Relaxed structures from a DFT study of Sb on Al's site at the Sb core of the 90° Shockley partial in AlSb (F-43m)

They can include metastable forms and reference structures, such as a clean host or a free molecule. Learned potentials proposed many of the starting structures, and made any amorphous part.

The defect in the dipole's cell (Al287Sb289, charge +2), relaxed in r2SCAN:
576
Lattice="21.3824 -21.4636 0.0156 23.9224 21.4636 -0.0279 0 0 17.4789" pbc="T T T"
Sb 22.246 -18.339 0.013
Al 24.746 -17.441 0.016
Sb 24.631 -14.762 0.011
Sb 17.072 -14.741 0.012
Al 19.601 -13.849 0.014
Al 27.117 -13.832 0.007
Sb 11.96 -11.17 0.023
Sb 19.561 -11.168 0.01
Sb 27.081 -11.164 0.008
Al 22.086 -10.28 0.01
Al 29.588 -10.304 0.005
Sb 22.123 -7.6 0.008
Sb 29.61 -7.632 0.019
Al 9.374 -6.667 0.019
Al 17.093 -6.688 0.002
Al 24.639 -6.694 0.014
Sb 32.205 -4.059 0.049
Sb 9.278 -3.989 0.02
Sb 24.771 -4.016 0.006
Al 4.178 -3.121 0.014
Al 19.786 -3.123 0.003
Al 27.288 -3.099 0.013
Sb 20.164 -0.463 -0.002
Al 1.232 0.453 0.026
Sb 23.027 3.128 -0.001
Sb 38.589 3.094 0.014
Sb 15.638 3.259 -0.006
Al 25.561 4.044 0
Al 41.117 4.045 -0.009
Al 18.129 4.076 0.004
Sb 18.207 6.733 0.01
Sb 25.689 6.717 0.002
Sb 33.329 6.655 0.036
Al 20.708 7.614 0.002
Al 28.224 7.605 0.008
Al 35.874 7.585 0.003
Sb 13.224 10.245 0.002
Sb 20.732 10.281 0.009
Sb 28.268 10.284 0.003
Al 15.733 11.107 0.029
Al 23.236 11.188 -0.002
Al 30.801 11.179 0.017
Sb 23.193 13.863 -0.005
Sb 30.773 13.863 -0.002
Al 18.201 14.677 -0.007
Al 25.705 14.761 -0.008
Sb 25.585 17.437 -0.019
Al 20.559 18.319 -0.017
Al 32.088 -6.719 0.092
Sb 3.782 -0.455 0.094
Al 8.661 0.423 0.063
Al 33.304 3.954 0.091
Sb 15.703 13.769 0.091
Al 34.728 -3.256 0.233
Al 15.097 0.669 0.319
Sb 35.254 -0.652 0.742
Al 12.733 0.655 1.402
Sb 37.9 -0.658 1.937
Sb 13.323 -3.891 2.019
Al 13.264 -6.595 2.118
Sb 31.344 -0.491 2.135
Al 26.463 0.476 2.113
Sb 11.941 3.166 2.058
Al 7.065 4.066 2.141
Al 14.384 4.142 2.149
Al 9.471 7.615 2.123
Sb 18.488 -18.319 2.194
Al 21.003 -17.419 2.198
Sb 20.871 -14.747 2.195
Sb 28.362 -14.733 2.172
Al 15.758 -13.882 2.197
Al 23.384 -13.859 2.193
Sb 15.751 -11.181 2.19
Sb 23.339 -11.183 2.19
Sb 30.825 -11.192 2.174
Al 33.338 -10.374 2.191
Al 18.291 -10.276 2.197
Al 25.842 -10.281 2.195
Al 10.697 -10.228 2.212
Sb 33.349 -7.723 2.2
Sb 18.332 -7.588 2.202
Sb 25.873 -7.607 2.191
Sb 10.71 -7.516 2.2
Al 20.872 -6.699 2.196
Al 28.374 -6.714 2.198
Sb 5.495 -3.995 2.207
Sb 21.006 -4.019 2.201
Sb 28.489 -4.04 2.184
Al 38.27 -3.298 2.194
Al 30.991 -3.158 2.223
Al 15.966 -3.067 2.161
Al 23.544 -3.106 2.189
Al 8.022 -3.044 2.244
Sb 23.908 -0.442 2.168
Al 19.041 0.444 2.219
Al 42.798 0.48 2.153
Sb 4.605 3.111 2.183
Sb 19.298 3.118 2.19
Sb 26.835 3.135 2.172
Al 37.19 3.905 2.196
Al 21.804 4.029 2.19
Al 29.412 4.008 2.183
Sb 37.136 6.621 2.18
Sb 21.929 6.703 2.188
Sb 29.507 6.693 2.185
Sb 14.454 6.789 2.187
Al 16.968 7.6 2.194
Al 24.441 7.617 2.188
Al 32.063 7.57 2.231
Sb 16.979 10.259 2.213
Sb 24.486 10.294 2.186
Sb 32.094 10.275 2.201
Al 19.477 11.158 2.192
Al 27.008 11.195 2.186
Sb 19.434 13.826 2.194
Sb 26.982 13.876 2.181
Al 21.929 14.743 2.18
Al 29.508 14.786 2.186
Sb 21.805 17.415 2.169
Al 24.296 18.33 2.164
Sb 23.931 21.001 2.171
Al 35.839 -6.849 2.31
Sb 16.549 -0.447 2.257
Al 5.105 0.455 2.252
Sb 34.539 3.046 2.326
Sb 35.803 -4.202 2.435
Sb 7.706 -0.371 2.413
Al 33.791 0.473 2.663
Sb 12.773 -0.408 3.934
Al 38.914 0.467 4.239
Sb 14.508 -7.517 4.34
Al 12.164 -3.004 4.264
Sb 41.494 -0.459 4.275
Sb 27.588 -0.448 4.333
Al 30.089 0.477 4.26
Sb 15.554 3.112 4.314
Al 41.112 4.036 4.344
Al 10.738 4.106 4.267
Sb 10.721 6.766 4.294
Al 20.556 18.339 4.346
Sb 22.255 -18.335 4.382
Al 24.755 -17.438 4.384
Sb 17.069 -14.752 4.376
Sb 24.626 -14.766 4.377
Al 19.6 -13.858 4.378
Al 27.124 -13.876 4.371
Sb 11.962 -11.181 4.389
Sb 19.564 -11.179 4.375
Sb 27.07 -11.206 4.371
Al 22.087 -10.287 4.374
Al 29.568 -10.336 4.358
Al 14.489 -10.226 4.365
Sb 29.571 -7.68 4.366
Sb 22.126 -7.609 4.373
Al 32.082 -6.887 4.373
Al 17.071 -6.655 4.385
Al 24.638 -6.699 4.371
Al 9.455 -6.542 4.391
Sb 32.095 -4.255 4.366
Sb 39.491 -4.1 4.406
Sb 17.167 -3.967 4.394
Sb 24.771 -4.025 4.366
Sb 9.484 -3.81 4.394
Al 4.15 -3.133 4.381
Al 19.754 -3.104 4.382
Al 27.285 -3.116 4.362
Sb 3.778 -0.463 4.375
Al 15.271 0.423 4.413
Al 1.255 0.461 4.355
Al 22.705 0.461 4.39
Sb 23.043 3.127 4.369
Sb 30.666 3.103 4.393
Sb 38.566 3.122 4.362
Sb 8.242 3.252 4.358
Al 18.055 4.004 4.366
Al 25.577 4.04 4.36
Sb 33.324 6.647 4.443
Sb 18.172 6.68 4.376
Sb 25.705 6.719 4.365
Al 13.213 7.631 4.366
Al 20.677 7.581 4.37
Al 28.241 7.619 4.366
Al 35.875 7.572 4.374
Sb 13.212 10.284 4.374
Sb 20.715 10.254 4.371
Sb 28.295 10.307 4.366
Al 15.731 11.104 4.403
Al 23.219 11.171 4.37
Al 30.831 11.226 4.376
Sb 15.719 13.754 4.446
Sb 23.179 13.847 4.365
Sb 30.841 13.931 4.364
Al 18.194 14.696 4.386
Al 25.69 14.748 4.362
Sb 25.565 17.422 4.351
Sb 20.152 -0.444 4.454
Al 33.291 3.945 4.51
Al 34.513 -3.291 4.606
Al 8.823 0.66 4.696
Sb 34.011 -0.674 5.144
Al 11.183 0.646 5.78
Sb 31.353 -0.66 6.308
Sb 11.914 3.161 6.434
Sb 30.828 -11.195 6.535
Sb 15.771 -11.148 6.546
Al 25.831 -10.297 6.548
Al 28.356 -6.752 6.538
Al 13.259 -6.596 6.545
Sb 13.313 -3.889 6.538
Al 30.942 -3.284 6.52
Sb 37.905 -0.504 6.472
Al 26.448 0.492 6.537
Al 42.781 0.465 6.465
Al 14.405 4.03 6.512
Al 21.792 4.015 6.548
Sb 14.439 6.703 6.531
Al 9.477 7.604 6.492
Al 24.438 7.602 6.549
Sb 26.97 13.856 6.544
Al 21.929 14.749 6.548
Al 29.494 14.759 6.543
Sb 21.808 17.426 6.533
Al 24.301 18.339 6.535
Sb 23.956 21.015 6.509
Sb 18.464 -18.331 6.559
Al 20.987 -17.433 6.565
Sb 20.86 -14.757 6.566
Sb 28.36 -14.726 6.57
Al 23.375 -13.871 6.563
Al 15.802 -13.835 6.561
Sb 23.327 -11.194 6.561
Al 18.309 -10.266 6.558
Al 33.331 -10.344 6.568
Al 10.698 -10.233 6.573
Sb 33.346 -7.691 6.573
Sb 18.349 -7.587 6.554
Sb 25.854 -7.626 6.555
Sb 10.709 -7.522 6.571
Al 35.847 -6.84 6.632
Al 20.885 -6.7 6.556
Sb 28.437 -4.091 6.552
Sb 5.468 -4.03 6.556
Sb 21.02 -4.026 6.551
Al 38.232 -3.182 6.564
Al 7.983 -3.067 6.559
Al 23.556 -3.112 6.551
Al 15.923 -3.035 6.601
Sb 23.932 -0.451 6.564
Al 4.891 0.445 6.603
Al 18.828 0.451 6.622
Sb 4.599 3.122 6.558
Sb 19.271 3.108 6.554
Sb 26.818 3.149 6.554
Al 29.378 4.04 6.552
Al 37.284 4.028 6.582
Al 7.069 4.074 6.57
Sb 21.922 6.693 6.553
Sb 29.494 6.717 6.561
Sb 37.195 6.709 6.557
Al 16.945 7.571 6.562
Al 32.045 7.602 6.599
Sb 16.97 10.236 6.582
Sb 24.482 10.28 6.551
Sb 32.087 10.297 6.569
Al 19.474 11.133 6.557
Al 27.004 11.178 6.55
Sb 19.444 13.799 6.554
Sb 35.816 -4.192 6.711
Sb 7.378 -0.447 6.654
Sb 34.744 3.097 6.7
Sb 16.22 -0.364 6.77
Al 35.48 0.517 7.015
Sb 11.151 -0.434 8.294
Al 11.795 -3.032 8.625
Al 30.348 0.469 8.605
Al 39.16 0.456 8.602
Al 10.75 4.088 8.63
Sb 24.631 -14.762 8.748
Al 27.118 -13.832 8.739
Sb 19.562 -11.167 8.75
Sb 27.081 -11.164 8.736
Al 14.499 -10.258 8.736
Al 22.087 -10.279 8.745
Al 29.588 -10.304 8.708
Sb 14.54 -7.566 8.708
Sb 29.611 -7.631 8.722
Al 17.093 -6.688 8.741
Al 24.64 -6.694 8.736
Al 32.091 -6.719 8.695
Sb 32.205 -4.059 8.741
Sb 39.482 -4.126 8.721
Sb 17.224 -4.012 8.735
Sb 24.772 -4.016 8.743
Al 19.786 -3.123 8.74
Al 27.288 -3.097 8.718
Sb 20.164 -0.463 8.736
Sb 41.659 -0.466 8.686
Sb 27.759 -0.443 8.66
Al 22.686 0.465 8.722
Sb 8.305 3.115 8.722
Sb 23.027 3.128 8.738
Sb 30.698 3.121 8.712
Sb 15.637 3.259 8.732
Al 25.561 4.044 8.737
Al 41.117 4.045 8.731
Al 18.129 4.077 8.742
Sb 10.714 6.747 8.673
Sb 18.207 6.733 8.746
Sb 25.689 6.717 8.741
Al 13.22 7.581 8.716
Al 20.707 7.613 8.74
Al 28.224 7.605 8.747
Al 35.874 7.586 8.742
Sb 13.223 10.247 8.714
Sb 20.732 10.281 8.744
Sb 28.268 10.284 8.742
Al 23.236 11.188 8.736
Sb 23.193 13.863 8.732
Sb 30.773 13.863 8.738
Al 18.201 14.679 8.731
Al 25.705 14.762 8.73
Sb 25.585 17.437 8.721
Al 20.557 18.319 8.721
Sb 22.246 -18.339 8.752
Al 24.746 -17.44 8.754
Sb 17.072 -14.741 8.751
Al 19.602 -13.848 8.753
Sb 11.96 -11.17 8.763
Sb 22.124 -7.6 8.75
Al 9.373 -6.667 8.758
Sb 9.278 -3.99 8.759
Al 4.178 -3.121 8.754
Sb 3.782 -0.455 8.833
Al 8.661 0.423 8.802
Al 1.233 0.453 8.765
Sb 38.59 3.094 8.752
Al 33.305 3.956 8.829
Sb 33.329 6.657 8.776
Al 15.732 11.107 8.77
Al 30.801 11.179 8.756
Sb 15.701 13.77 8.8
Al 34.728 -3.256 8.937
Al 15.096 0.67 9.057
Sb 35.256 -0.656 9.469
Al 12.733 0.653 10.141
Sb 37.898 -0.654 10.674
Sb 33.433 -7.777 10.777
Sb 13.323 -3.891 10.759
Al 26.46 0.477 10.844
Sb 11.941 3.165 10.796
Sb 18.489 -18.318 10.933
Al 21.004 -17.419 10.937
Sb 20.872 -14.746 10.934
Sb 28.36 -14.734 10.907
Al 15.758 -13.883 10.937
Al 23.385 -13.86 10.93
Sb 15.751 -11.181 10.929
Sb 23.338 -11.183 10.928
Sb 30.816 -11.199 10.889
Al 33.344 -10.454 10.93
Al 18.291 -10.276 10.936
Al 25.843 -10.288 10.92
Sb 18.33 -7.588 10.942
Sb 25.864 -7.612 10.931
Sb 10.71 -7.517 10.94
Al 20.87 -6.698 10.933
Al 28.354 -6.687 10.85
Al 13.263 -6.595 10.857
Sb 5.495 -3.995 10.947
Sb 21.005 -4.018 10.94
Sb 28.469 -4.026 10.919
Al 38.283 -3.291 10.928
Al 15.966 -3.067 10.9
Al 23.541 -3.103 10.921
Al 30.962 -3.148 10.871
Sb 31.34 -0.485 10.87
Sb 23.905 -0.44 10.907
Al 42.799 0.481 10.891
Sb 4.605 3.111 10.921
Sb 19.298 3.117 10.928
Sb 26.834 3.136 10.911
Al 37.191 3.904 10.934
Al 21.804 4.028 10.928
Al 29.411 4.007 10.92
Al 7.066 4.064 10.879
Al 14.386 4.137 10.889
Sb 37.135 6.62 10.92
Sb 21.929 6.702 10.927
Sb 29.506 6.693 10.925
Sb 14.458 6.783 10.922
Al 9.472 7.599 10.858
Al 16.972 7.594 10.932
Al 24.441 7.616 10.926
Sb 16.987 10.253 10.946
Sb 24.486 10.294 10.925
Sb 32.094 10.275 10.941
Al 19.484 11.157 10.93
Al 27.008 11.196 10.925
Sb 19.439 13.825 10.928
Sb 26.982 13.876 10.919
Al 21.933 14.743 10.919
Al 29.508 14.787 10.925
Sb 21.805 17.415 10.907
Al 24.296 18.331 10.904
Sb 23.932 21.002 10.911
Al 10.697 -10.228 10.952
Al 35.914 -6.83 11.047
Al 8.022 -3.044 10.983
Sb 16.55 -0.448 10.995
Al 19.041 0.444 10.957
Al 5.106 0.455 10.992
Al 32.062 7.57 10.97
Sb 35.806 -4.193 11.15
Sb 34.538 3.044 11.065
Sb 7.706 -0.37 11.152
Al 33.797 0.469 11.388
Sb 12.773 -0.408 12.674
Al 12.164 -3.004 13.003
Sb 41.494 -0.458 13.014
Al 30.082 0.475 12.997
Al 38.916 0.468 12.978
Al 10.739 4.101 13.005
Sb 10.722 6.763 13.033
Sb 22.256 -18.333 13.121
Al 24.758 -17.437 13.123
Sb 17.069 -14.751 13.116
Sb 24.626 -14.763 13.117
Al 19.6 -13.857 13.117
Al 27.127 -13.884 13.11
Sb 11.962 -11.182 13.128
Sb 19.565 -11.178 13.115
Sb 27.059 -11.204 13.11
Al 29.583 -10.415 13.097
Al 22.088 -10.287 13.113
Al 14.489 -10.226 13.105
Sb 29.399 -7.731 13.104
Sb 22.124 -7.609 13.112
Sb 14.507 -7.517 13.079
Sb 32.099 -6.895 13.116
Al 17.069 -6.655 13.124
Al 24.633 -6.691 13.11
Al 9.455 -6.542 13.13
Sb 32.096 -4.088 13.118
Sb 39.491 -4.099 13.144
Sb 17.167 -3.967 13.134
Sb 24.764 -4.02 13.106
Sb 9.484 -3.811 13.133
Al 4.15 -3.133 13.12
Al 19.753 -3.102 13.121
Al 27.271 -3.105 13.101
Sb 3.779 -0.463 13.114
Sb 27.58 -0.442 13.072
Al 1.256 0.463 13.094
Al 22.703 0.462 13.13
Sb 15.555 3.108 13.053
Sb 23.042 3.127 13.109
Sb 30.665 3.1 13.132
Sb 38.567 3.122 13.101
Sb 8.242 3.252 13.097
Al 18.056 4.001 13.105
Al 25.576 4.04 13.099
Al 41.113 4.036 13.083
Sb 18.174 6.677 13.116
Sb 25.705 6.72 13.105
Al 13.22 7.608 13.105
Al 20.68 7.579 13.11
Al 28.24 7.619 13.105
Al 35.875 7.571 13.114
Sb 13.232 10.268 13.113
Sb 20.718 10.252 13.11
Sb 28.294 10.308 13.105
Al 15.755 11.086 13.143
Al 23.222 11.171 13.11
Al 30.831 11.227 13.116
Sb 23.182 13.847 13.104
Sb 30.841 13.931 13.103
Al 18.216 14.698 13.126
Al 25.692 14.749 13.101
Sb 25.565 17.422 13.09
Al 20.559 18.34 13.085
Sb 20.15 -0.443 13.193
Al 15.272 0.42 13.152
Al 33.29 3.943 13.249
Sb 33.324 6.645 13.183
Sb 15.741 13.739 13.187
Al 34.596 -3.274 13.346
Al 8.824 0.659 13.435
Sb 34.016 -0.672 13.878
Al 11.183 0.645 14.519
Sb 31.348 -0.658 15.049
Sb 37.907 -0.504 15.212
Al 42.782 0.466 15.205
Sb 11.914 3.161 15.174
Al 9.478 7.587 15.236
Sb 23.956 21.016 15.249
Sb 18.465 -18.331 15.299
Al 20.988 -17.433 15.305
Sb 20.86 -14.757 15.306
Sb 28.357 -14.728 15.314
Al 23.376 -13.872 15.305
Al 15.801 -13.837 15.301
Sb 23.326 -11.193 15.302
Sb 30.818 -11.204 15.299
Sb 15.771 -11.15 15.285
Al 33.337 -10.43 15.308
Al 18.308 -10.267 15.298
Al 25.832 -10.303 15.303
Al 10.698 -10.233 15.312
Sb 18.347 -7.587 15.292
Sb 25.843 -7.63 15.293
Sb 10.709 -7.523 15.31
Al 20.883 -6.699 15.297
Al 13.258 -6.597 15.285
Sb 28.418 -4.077 15.296
Sb 5.469 -4.03 15.295
Sb 21.018 -4.025 15.291
Sb 13.313 -3.889 15.277
Al 38.248 -3.179 15.31
Al 7.983 -3.067 15.298
Al 23.553 -3.109 15.297
Al 15.923 -3.036 15.341
Sb 23.929 -0.449 15.304
Al 4.892 0.445 15.342
Al 26.445 0.493 15.283
Sb 4.599 3.122 15.298
Sb 19.271 3.108 15.295
Sb 26.816 3.15 15.294
Al 14.407 4.024 15.251
Al 21.792 4.014 15.289
Al 29.376 4.039 15.292
Al 37.282 4.024 15.321
Al 7.069 4.071 15.31
Sb 14.443 6.696 15.274
Sb 21.922 6.693 15.294
Sb 29.494 6.717 15.299
Sb 37.193 6.706 15.297
Al 16.949 7.564 15.302
Al 24.439 7.602 15.289
Al 32.044 7.601 15.338
Sb 16.979 10.23 15.328
Sb 24.482 10.28 15.292
Sb 32.087 10.296 15.308
Al 19.481 11.131 15.297
Al 27.004 11.178 15.29
Sb 19.45 13.798 15.298
Sb 26.97 13.857 15.284
Al 21.934 14.749 15.288
Al 29.494 14.759 15.282
Sb 21.808 17.426 15.273
Al 24.302 18.34 15.274
Al 35.925 -6.819 15.376
Al 28.335 -6.727 15.364
Al 30.915 -3.271 15.356
Sb 7.379 -0.447 15.394
Al 18.827 0.451 15.362
Sb 34.74 3.089 15.438
Sb 33.423 -7.756 15.482
Sb 35.823 -4.183 15.477
Sb 16.219 -0.365 15.511
Al 35.484 0.512 15.768
Sb 11.151 -0.434 17.034
Al 39.16 0.456 17.347
Sb 14.54 -7.566 17.447
Al 11.796 -3.032 17.364
Sb 41.659 -0.466 17.425
Sb 27.756 -0.446 17.401
Al 30.343 0.47 17.368
Sb 30.697 3.121 17.449
Al 10.749 4.088 17.371
Sb 10.713 6.746 17.421
Al 14.499 -10.258 17.476
Sb 39.484 -4.127 17.468
Sb 17.223 -4.012 17.475
Al 22.685 0.465 17.465
Sb 8.305 3.115 17.463
Al 13.22 7.58 17.455
